Computed values

* α-cristobalite SiO₂(101) terminated by 4.9 non-geminal single silanol groups per nm², reaction O-H* + InMe3 → O-InMe2* + CH4 (first ligand exchange), A = 1.63 nm² per surface cell: transition-state theory on ωB97M-V//r²SCAN+rVV10 with a CCSD(T) cluster correction (remark: r2SCAN+rVV10 missed its lab check on barriers) log₁₀ of the rate of crossing the barrier from the gas, per free site, in s⁻¹, at p = 1 Torr and T = 100 °C 1.4, log₁₀ of the rate of crossing the barrier from the gas, per free site, in s⁻¹, at p = 1 Torr and T = 200 °C 1.1, log₁₀ of the rate of crossing the barrier from the gas, per free site, in s⁻¹, at p = 1 Torr and T = 300 °C 0.9, log₁₀ of the rate of crossing the barrier from the gas, per free site, in s⁻¹, at p = 1 Torr and T = 400 °C 0.7, log₁₀ of the first-order rate constant for reaction from the adsorbed state, in s⁻¹, at 100 °C 3.2, log₁₀ of the first-order rate constant for reaction from the adsorbed state, in s⁻¹, at 200 °C 5.0